Computed values

PbF₂ (plumbous fluoride) (I4₁/amd, #141)
functional: DFT (r2SCAN)
density: 5.79 g/cm³
energy above competing phases: 116 meV/atom
cohesive energy: 3.97 eV/atom
experiment: PbF2 (phase not stated): density 8.2 g/cm³, cohesive energy 3.51 eV per atom (heats of formation)

Sc7N (R-3m)
functional: DFT (r2SCAN)
volume: 21.4 Å³/atom